DFT results

At the DFT-PBE level, the (001) surface of AlMoB MAB phase (9.3 Å thick film) shows a work function of 4.33 eV.